Calculated properties

- GaInZnO4 [R3m, #160], Gd substitutional on In, modeled as ordered, uncharged defects at 1E20/cm³: r2SCAN + T-matrix and Boltzmann transport (remark: this method missed its lab check; the real, disordered material conducts heat much less well) mean defect-induced phonon scattering rate at 0.5 THz 0.0045 ns⁻¹, mean defect-induced phonon scattering rate at 1 THz 0.080 ns⁻¹, mean defect-induced phonon scattering rate at 1.5 THz 0.59 ns⁻¹, mean defect-induced phonon scattering rate at 2 THz 25 ns⁻¹, mean defect-induced phonon scattering rate at 3 THz 24 ns⁻¹, mean defect-induced phonon scattering rate at 4 THz 39 ns⁻¹
- beta-Si3N4, Si-on-N antisite next to a Mg substitutional on Si, charge -1, C1 symmetry, atom: the defect's Mg, with 4 N as neighbours: r2SCAN meta-GGA (remark: the structure may be metastable in r2SCAN) on-site force constant along the stiffest axis (all other atoms fixed) 22.2 eV/Å², intermediate principal value of the onsite force-constant tensor Φ_ii (all other atoms clamped) 21.8 eV/Å², self-force constant along the softest principal axis with the rest of the lattice frozen 5.42 eV/Å²
- α-cristobalite SiO2(101) with 4.9 Si-H per nm², adsorbed atomic O, coverage 0.61 per nm²: r2SCAN on r2SCAN+rVV10 geometries (remark: at best metastable, as a reacted form is lower; a bond of the surface opens) ΔVL on adsorption with respect to the adsorbate-free substrate -0.02 eV
- layered hexagonal (held flat) Zn0.67Mg0.33O with Sc on 8.33% of the cation sites and compensating vacancies on 4.17% of the cation sites, stress-free, one quasi-random Zn26Mg16Sc4O48 cell: r2SCAN+rVV10 effective CN of Zn 4.6, mean bond length around Zn 2.034 angstrom, effective CN of Mg 4.6, mean bond length around Mg 2.022 angstrom, effective CN of Sc 4.6, mean bond length around Sc 2.031 angstrom
- niobium-doped α-Ga2O3, R-3c, with Nb substituting for 1.56% of the Ga atoms (6.5×10²⁰ /cm³), periodically repeated neutral dopants, lattice constants fixed at the undoped r2SCAN values, no SOC: LAK on r2SCAN geometries (remark: not checked against measurements; dopant states pin the Fermi level, so the carrier count is an estimate) M_tot per dopant 1.93 μ_B, μ(Nb) 1.48 μ_B, magnetic moment on the atoms neighboring Nb 0.06 μ_B
- an O vacancy near the interface of HfO2 on Ga-terminated GaAs(001), 1.1 Å into the amorphous HfO2 from interface 2, the lower cation-terminated (001) face of GaAs against HfO2, at a site bonded to 1 Ga + 2 Hf: HSE06 hybrid DFT (remark: one site in one model; the defect moves or rebonds away from this site) net magnetic moment (spin only) in charge state +2 0.00 μ_B, shortest Ga-Hf distance across the vacancy in charge state +2 3.33 angstrom
- a-In–Ga–Zn–O with cation ratio In:Ga:Zn = 2:1:3, O atom (bonded to 1 In and 2 Zn at 1.86 to 2.09 Å), pristine, quenched model 3: r2SCAN with semicore states (remark: such values missed their lab check; a learned potential made the glass) oxygen-17 quadrupolar coupling C_Q 3.76 MHz
- bilayer of GaSe-type GaInSe2 (Se-In-Ga-Se from the bottom) on ZrSe2 in AbC BccB stacking, site order bottom to top, uppercase = anion, coherently strained layers: HSE06 on r2SCAN+rVV10 geometries (remark: not checked against measurements) computed energy band gap 1.32 eV
- Ge(111), with one H on each top Ge atom, etch step (*Ge)SiF3 + H2O(g) → *GeH + SiF3(OH)(g) (H2O breaking the last Si-Ge back bond), 1.25 nm² cell: HSE06-D3(BJ)//r2SCAN+rVV10 (remark: not checked against measurements) E_ads of the reactant (negative if bound) -0.17 eV, relative energy of the separated products (separated reactants = 0) -0.56 eV, reaction energy from separated reactants to adsorbed products -0.85 eV, desorption energy of the gas-phase product 0.28 eV
- Ni(CH2CHCH)* dissociation to Ni* + CH2CHCH* over Al-terminated Ni2Al3(10-11): harmonic transition-state theory on optB88-vdW//rev-vdW-DF2 (remark: the same calculation in rev-vdW-DF2 missed its lab check on barriers) lg(k_fwd/s⁻¹) at 200 °C 7.5, lg(k_fwd/s⁻¹) at 300 °C 8.4, lg(k_fwd/s⁻¹) at 400 °C 9.1, log10 of the site-normalized backward rate constant in s⁻¹ at unit coverages, 300 °C 9.7
- adsorbate-free Pd(111), F atom (bonded to C; one of 6 alike) of intact adsorbed hexafluoroacetylacetone (enol), surface coverage 0.95 nm⁻²: RPBE ΔSCF on r2SCAN+rVV10 geometries (remark: its lab check passed, but had no case like this) E_B(F 1s) (E_F = 0, calibrated to one experimental line) 686.99 eV
- aminated monoclinic HfO2(001) with 3.8 × 10¹⁴ cm⁻² bridging NH2 and 3.8 × 10¹⁴ cm⁻² bridging OH, C atom (bonded to H, N and C; one of 2 alike) of intact adsorbed pyridine, surface coverage 0.95 nm⁻²: r2SCAN ΔSCF on r2SCAN+rVV10 geometries (remark: its lab check passed, but had no case like this; the surface is metastable, as it has a lower form; less sure, as electrons probably drifted into a level that the hole pulls down) E_B(C 1s) (adsorbate-free surface E_vac = 0, calibrated to one experimental line) 290.59 eV
- adsorbate-free α-Al2O3(1-102), ordered monolayer of the carboxylic acid C7H6O2 (R-COOH → RCOO* + H*, R = phenyl, H* on a surface anion), 2.74 molecules/nm², 2 per cell: optB88-vdW on rev-vdW-DF2 geometries (remark: not checked against measurements) energy of reaction per attached molecule starting from the unfunctionalised substrate and the gas (negative if downhill) -3.41 eV
- Mn monomer on Nb(100): RPBE (remark: the same calculation in r2SCAN+rVV10 missed its lab check on metal adatoms; functionals disagree on its spin) adatom adsorption energy, E_ads = E(slab+atom) − E(slab) − E(atom) -3.196 eV
- SiO2 on InGaZnO4 (both amorphous, model 2), O atom (bonded to 1 H at 0.97 Å, 1 Si at 1.69 Å and 1 In at 2.25 Å; bonded to the added H; 0.8 Å into the amorphous SiO2 from the interface) at N on O's site with added H (charge +5; spin moment 1 μB; 0.9 Å into the amorphous InGaZnO4 from the interface) in a stack: HSE06 ΔSCF (remark: atoms' shifts narrowly missed their lab check; one small model of the interface; the mean of any spin-split line; includes a wider rearrangement of the stack; an unsure alignment; atoms move off their sites) O 1s core-level shift relative to the same atom in the defect-free structure 3.39 eV
- antipolar orthorhombic (Pbca) HfO2 where Sr occupies 3.12% of the cation sites and the O sublattice has 1.56% compensating and 1.56% uncompensated vacancies, fully relaxed, single Hf31SrO62 SQS: DFT (PBEsol) (remark: not checked against measurements) total energy relative to the ferroelectric orthorhombic phase (Pca21) -15.6 meV per formula unit